Calculated properties

Ga8Ge (C2/m)
functional: DFT-PBEsol
a-axis lattice constant: 2.772 Å
b-axis length: 15.57 Å
c lattice constant: 7.549 Å

Cs2NaErCl6 (Fm-3m)
functional: SOGGA
spin polarization P close to the Fermi level: -99.98 %
maximum atom-resolved spin moment: 2.795 μB

TiTa₂NbC₄ (P4mm), (110)-oriented surface, 8.8 Å thick
functional: DFT-r2SCAN
remark: doubtful
electron work function: 3.5 eV

Pt5S4Se3Te3 (P1), P substituting for S (site 4 of 4), 1 in 8
functional: DFT-r2SCAN
average DOS within approximately ±0.4 eV of the Fermi level: 0.213 states/eV per atom

Sr2Au4AgSn3 (P-4m2), neutral Sr-on-Sn antisite (5-fold site), 30-atom cell
functional: GAM
average DOS within approximately ±0.4 eV of the Fermi level: 0.394 states/eV per atom

In7As2Sb5 (P1), S substituting for As (site 2 of 2), 1 in 4
functional: DFT-r2SCAN
remark: doubtful
substitution energy: -0.1 eV

HfPd2In (P4/mmm)
functional: DFT-PBEsol
average DOS within approximately ±0.4 eV of the Fermi level: 0.501 states/eV per atom

FrMnBr3 (P63/mmc), neutral Mn interstitial, 30-atom cell, from the pure elements
functional: DFT-HSE06
remark: not the ground state; doubtful: it includes the strain energy of another functional's geometry
defect formation energy: 3.7 eV

La₆Pd₃PtGe₄ (C2)
functional: DFT-HSE06
volume per atom: 25 Å^3/atom

Ga₅Al₂As₆Sb (R3m), neutral vacancy on the gallium sublattice (site 5 of 5), 42 atoms/cell
functional: DFT-HSE06
remark: doubtful
net μ_spin per cell: 1 μB
maximum atom-resolved spin moment: 0.195 μB

Sc₂RhZn (Fm3̄m), (110)-oriented surface, 4.6 Å thick
functional: optB86b-vdW
average DOS within approximately ±0.2 eV of the Fermi level: 1.118 states/eV per atom

Ca₄LuB₃O₁₀ (Cm), neutral vacancy on the oxygen sublattice (site 5 of 6), 36-atom simulation cell, with respect to the elemental phases
functional: MACE-MPA-0 (machine-learned potential)
defect formation energy: 6.5 eV